DFT results

crystal & symmetry & functional & magnetic moment [μB/atom] & experimental value \\
\hline
Sc6Ga2C & P4/mmm & r2SCAN meta-GGA & 0.20 & - \\
Y$_{4}$FeGa$_{6}$Ge$_{6}$ & Im-3m & r2SCAN meta-GGA & 0.00 & - \\
RbYPuCl$_{6}$ & P-31c & r2SCAN+rVV10 & 0.67 & - \\
MgMo$_{2}$O$_{5}$ & Cmcm & r2SCAN+U & 0.00 & - \\
EuFeOsP$_{2}$ & I-4m2 & r2SCAN meta-GGA & 0.00 & - \\
FeNi$_{3}$ & P4/mmm & r2SCAN meta-GGA & 1.24 & FeNi3 (Cu3Au type, Pm-3m): saturation moment per atom 1.2 μB (ordered, approximate) \\
EuNpO3 & Pnma & r2SCAN meta-GGA & 2.00 & - \\
Mg$_{2}$NiO$_{3}$ & P-3m1 & r2SCAN+U & 0.33 & - \\
VCrRuGa & F-43m & r2SCAN meta-GGA & 0.49 & - \\
TlV$_{2}$Cl$_{8}$ & C2/m & r2SCAN+U+rVV10 & 0.27 & - \\
Y$_{2}$ScSb$_{2}$ & P4/mbm & r2SCAN+rVV10 & 0.18 & - \\
Fr$_{2}$NaCoF$_{6}$ & C2/m & r2SCAN+U & 0.00 & - \\
V$_{3}$AsN & Cmcm & r2SCAN meta-GGA & 0.00 & - \\
Ta2Ni9Sn & P4/mmm & r2SCAN meta-GGA & 0.08 & - \\
Pb$_{2}$Cu$_{10}$O$_{4}$(SeO$_{3}$)$_{4}$Cl$_{7}$ & Cm & r2SCAN+rVV10 & 0.08 & - \\
Ni15PdSb4 & P4/mmm & r2SCAN meta-GGA & 0.09 & - \\